First-principles data

- monoclinic BaGeAs₂O₈ in C2/m, No. 12: PBEsol (remark: without LO-TO splitting) top zone-centre optical mode 897 cm⁻¹